HSE06+D3(BJ) gives a sheet of Ni2AsSe2 (two layers, turned 180°, Se over As) a theoretical band gap Eg of 0.0 eV.

evGW@r2SCAN gives WMoAsPBr2 (space group P3m1) (1 + 1 superlattice) a theoretical band gap Eg of 0.6 eV.

GLLB-SC predicts that yttrium fluoroselenide (space group No. 12) has a theoretical band gap Eg of 4.4 eV.

v2-sregTM gives W4RuRhAg2 (space group No. 51) (superlattice, 2/2 stacking) a theoretical band gap Eg of 0.0 eV.